First-principles data

DFT (r2SCAN) gives Sc2AlSi2 [P4/mbm] a bulk modulus of 108 GPa.
DFT (r2SCAN) gives SnCoHf [P-62m] a shear modulus of 80 GPa and a Young's modulus of 204 GPa.